Calculated properties

Within HSE06, C<sub>6</sub>H<sub>12</sub>N<sub>2</sub>O<sub>8</sub>S<sub>3</sub>Zn (space group P2<sub>1</sub>, monoclinic) is found to have a theoretical least direct gap of 4.11 eV and a theoretical band gap with spin-orbit coupling of 4.11 eV.
FeOSe (space group P21/c) was studied in r2SCAN shifted to the HSE06 gap, where its refractive index at long wavelengths equals 3.68, its electronic permittivity equals 13.6, its refractive index at 589 nm equals 4.12, its birefringence at long wavelengths equals 0.622, its birefringence at 589 nm equals 1.329 and its onset of direct absorption at 1 per μm equals 1.23 eV.
Within r²SCAN, La<sub>2</sub>PdAu<sub>3</sub>Al<sub>4</sub> (space group P-4m2, tetragonal) is found to have a plasma frequency of 4.02 eV, a rms Fermi velocity of 4.97 ×10⁵ m/s, a resistivity times mean free path of 16.0 ×10⁻¹⁶ Ω m², a lowest plasma frequency of 1.91 eV, a highest plasma frequency of 4.73 eV and a resistivity times mean free path along best axis of 11.7 ×10⁻¹⁶ Ω m².
Within r2SCAN+rVV10, antifluorite potassium polonide is found to have a distance to the next valence band of 0.00 eV.
Within r²SCAN, Sc<sub>2</sub>IrO<sub>6</sub> (space group P4<sub>2</sub>/mnm, tetragonal) is found to have a mean spins with what they induce (Ir) of 2.74 μB.
YBiO<sub>2</sub>S (space group P3m1, trigonal) was studied in r²SCAN, where its mean Bader basin volume (Y) equals 13.3 Å³, its mean Bader basin volume (Bi) equals 18.5 Å³, its mean Bader basin volume (O) equals 14.3 Å³ and its mean Bader basin volume (S) equals 26.9 Å³.
Within r²SCAN, VMo2Rh3 (space group Cmmm) is found to have a states at the Fermi level of 0.63 per eV per atom.
Within r²SCAN, BaPtGaAl2 (space group I4mm) is found to have an electrons per atom (filled shells, Ba 5p) of 5.9, a band centre from the Fermi level (filled shells, Ba 5p) of -13.10 eV, an electrons per atom (filled shells, Pt 5d) of 9.1, a band centre from the Fermi level (filled shells, Pt 5d) of -3.54 eV, an electrons per atom (filled shells, Ga 4s) of 1.3 and a band centre from the Fermi level (filled shells, Ga 4s) of -5.98 eV.
Within r2SCAN shifted to the HSE06 gap, Li<sub>5</sub>PuO<sub>5</sub> (space group C2/m, monoclinic) is found to have an onset of direct absorption at 1 per μm of 3.14 eV, a theoretical onset above band gap of 0.06 eV, an onset of direct absorption at 10 per μm of 5.01 eV, a direct absorption at 589 nm of 0.00 per μm and an efficiency of an ideal solar cell 0.5 μm thick by direct absorption of 1.7 %.
Within r2SCAN+SOC, ordered In<sub>1.5</sub>Al<sub>0.5</sub>F<sub>3</sub> (space group Immm, orthorhombic) is found to have a valence spin splitting of 0.00 meV, a valence spin splitting coefficient α of 0.00 eV Å, a conduction spin splitting of 0.00 meV and a conduction spin splitting coefficient α of 0.00 eV Å.
Within r2SCAN+rVV10, TlBaNbSe<sub>4</sub> (space group P2<sub>1</sub>/m, monoclinic) is found to have a mean Bader basin volume (Tl) of 32.1 Å³, a mean Bader basin volume (Ba) of 27.9 Å³, a mean Bader basin volume (Nb) of 15.4 Å³ and a mean Bader basin volume (Se) of 37.5 Å³.
La6FeCu2 (space group P21/c) was studied in r²SCAN, where its plasma frequency equals 1.85 eV, its rms Fermi velocity equals 1.95 ×10⁵ m/s, its resistivity times mean free path equals 30.6 ×10⁻¹⁶ Ω m², its lowest plasma frequency equals 1.76 eV, its highest plasma frequency equals 1.93 eV and its resistivity times mean free path along best axis equals 29.0 ×10⁻¹⁶ Ω m².
Within r2SCAN+U, CuTi3Sn2(PO4)6 (space group P1) is found to have an energy above hull of 39 meV/atom, a density of 3.60 g/cm³ and a formation energy with spin-orbit coupling of -2.522 eV/atom.
Sr<sub>2</sub>NiAgN (space group P4/mmm, tetragonal) was studied in r²SCAN, where its reflectance (450 nm) equals 45 %, its reflectance (550 nm) equals 44 %, its reflectance (633 nm) equals 46 % and its reflectance (650 nm) equals 47 %.
Within r²SCAN, TaCr<sub>3</sub>Ga<sub>2</sub>C<sub>2</sub> (space group P3m1, trigonal) is found to have a theoretical band gap of 0.0 eV.
Sr2Ir3PdAs4 (space group P-4m2) was studied in r²SCAN, where its permittivity at 633 nm (ε1) equals -4.9 and its permittivity at 633 nm (ε2) equals 9.3.